Simulation summary

rev-vdW-DF2 gives the bond-breaking step that turns adsorbed CHC into adsorbed C2 plus hydrogen adatom on Al/Sc-terminated Al₃Sc(111) (remark: this method missed its lab check; the surface itself rearranges) a forward barrier E_a,fwd, referenced to the adsorbed reactant of 0.88 eV.
RPBE//rev-vdW-DF2 gives dissociation of adsorbed cyclo[CH(SiI₃)CHCHCHCH] into cyclo[CH(SiI₂)CHCHCHCH]* and I* on Co/Si-terminated CoSi(100) (remark: the barrier may be too low, as DFT didn't follow the whole path) a forward barrier E_a,fwd, referenced to the adsorbed reactant of 0.23 eV and an E_TS − E(gas-phase reactant) of -0.05 eV.
rev-vdW-DF2 gives CCHCHCO* → CHCHC* + CO* on Ir(211) (remark: this method missed its lab check) a forward barrier E_a,fwd, referenced to the adsorbed reactant of 0.28 eV.
optB88-vdW//rev-vdW-DF2 gives the step c-[C(CH₂CH₃)(SiCl₃)CHCHCHCH](ad) → c-[C(CH₂CH₃)(SiCl₂)CHCHCHCH](ad) + Cl(ad) on the Si-terminated (011) facet of IrSi (b < a < c) (remark: the same calculation in rev-vdW-DF2 missed its lab check) a forward barrier E_a,fwd, referenced to the adsorbed reactant of 2.20 eV and an E_TS − E(gas-phase reactant) of 0.39 eV.